Simulation summary

thermal atomic layer deposition of Rh on Rh(111) using CpRh(CO)2 and H2O, doses: 10 Pa for 2 s then 100 Pa for 10 s, with 5 s purges by a mean-field microkinetic model on r2SCAN+rVV10//rev-vdW-DF2 (worse than guessing on published processes) (remark: this model missed its lab check; the model has no sink for the precursor's carbon, so any that stays limits growth; the slab's lower magnetic state isn't used; no growth of Rh, with solid C favoured; that may be false, as this functional puts deposition too far uphill; not yet steady) → net Rh growth per cycle (100 °C) 0.10 atoms/nm²